{"formula": "Zn5S2Te3", "sg": "I-4m2", "xc": "PET-OMAD-S (machine-learned potential)", "elastic constant C44 [GPa]": 34.99, "Poisson's ratio (Hill average)": 0.299, "longitudinal speed of sound in a polycrystal [km/s]": 4.160, "transverse speed of sound in a polycrystal [km/s]": 2.227, "elastic Debye temperature [K]": 255.9}
{"formula": "AuAlS2", "sg": "R-3m", "xc": "PET-OMAD-S (machine-learned potential)", "elastic constant C44 [GPa]": 9.68, "Poisson's ratio (Hill average)": 0.361, "longitudinal speed of sound in a polycrystal [km/s]": 4.348, "transverse speed of sound in a polycrystal [km/s]": 2.030, "elastic Debye temperature [K]": 255.2}